formula & system & method & highest Hirshfeld spin population on one methyl ligand & Hirshfeld spin population on the dimethyl sulfide ligand \\
\hline
gaseous ZnMe2(SMe2)⁺ & doublet, cation of: (dimethyl sulfide)dimethylzinc & ωB97X-D3(BJ) & 0.71 & 0.02 \\